DFT results

a-Si3N4 slab terminated by NH2 (4.3 nm⁻²) and NH (4.3 nm⁻²), reaction [C2H3O2]* + Ru(C6H6)(chd) → [C2H3O2]Ru(C6H6)* + chd (Ru(C6H6)(chd) = (benzene)(1,3-cyclohexadiene)ruthenium) at a full inhibitor layer of acetic acid (bound by AcOH + NH2* → C2H3O2* + NH3; 4.3 per nm²), less one molecule per cell,, 1.16 nm² cell
functional: rev-vdW-DF2//r2SCAN+rVV10
remark: not checked against measurements; from a constrained structure, not a true saddle; its edge-sharing tetrahedra may be unusually reactive; one patch of a glass that a learned potential made; the slab has a lower form; the true top may be higher
apparent activation energy relative to the separated reactants: 2.16 eV
barrier height measured from the adsorbed state: 2.88 eV

pristine TiN(100), reaction [C5HF6O2]* + MoCl5 → Cl* + [C5HF6O2]MoCl4* at a full inhibitor layer of hexafluoroacetylacetone (enol) (bound by Hhfac → C5HO2F6* + ½ H2; 2.8 per nm²), 1.78 nm² cell
functional: r2SCAN+rVV10
remark: not checked against measurements; from a constrained structure, not a true saddle
apparent activation energy relative to the separated reactants: 2.31 eV